Ag5Br5F2 (C2/m, monoclinic) by r2SCAN meta-GGA → number of 4d electrons per silver atom in filled states 9.8, E_F-referenced center of mass of the occupied Ag 4d partial DOS -2.63 eV, number of 4p electrons per bromine atom in filled states 5.4, E_F-referenced center of mass of the occupied Br 4p partial DOS -2.86 eV, number of 2p electrons per fluorine atom in filled states 5.7, E_F-referenced center of mass of the occupied F 2p partial DOS -3.39 eV
Ca3PtAg2 (Cmmm, orthorhombic) by r2SCAN meta-GGA → ε_2 at 0.5 eV excluding the intraband (Drude) term 25, ε_2 at 0.75 eV excluding the intraband (Drude) term 12, ε_2 at 1 eV excluding the intraband (Drude) term 13, ε_2 at 1.25 eV excluding the intraband (Drude) term 15, ε_2 at 1.5 eV excluding the intraband (Drude) term 17, ε_2 at 2 eV excluding the intraband (Drude) term 8.5
Cr3MnRh12 (P4/mmm, tetragonal) by r2SCAN meta-GGA → logarithmic volume derivative of the magnetic moment 1.14, bulk modulus 231 GPa
Ca4AgAu3 (I4/mmm) by r2SCAN meta-GGA → number of 4d electrons per silver atom in filled states 9.9, E_F-referenced center of mass of the occupied Ag 4d partial DOS -5.16 eV, number of 5d electrons per gold atom in filled states 9.8, E_F-referenced center of mass of the occupied Au 5d partial DOS -4.72 eV
Na2BaP2O7 (R32, rhombohedral) by r2SCAN meta-GGA → E_above_hull 95 meV/atom, atomization energy per atom 5.17 eV atom⁻¹, mass density 2.95 g cm⁻³
SrCaTeSe (R3m) by r2SCAN+rVV10 → bulk modulus 44 GPa
Sr3Mg2In (P-3m1, trigonal) by r2SCAN meta-GGA → (ρλ)_max (worst transport axis) 25.2 ×10⁻¹⁶ Ω m²
MgTi6S12 (C2/m, monoclinic) by r2SCAN meta-GGA → ε_2 at 0.5 eV excluding the intraband (Drude) term 1.6, ε_2 at 0.75 eV excluding the intraband (Drude) term 0.46, ε_2 at 1 eV excluding the intraband (Drude) term 5.1, ε_2 at 1.25 eV excluding the intraband (Drude) term 6.8, ε_2 at 1.5 eV excluding the intraband (Drude) term 7.2, ε_2 at 2 eV excluding the intraband (Drude) term 11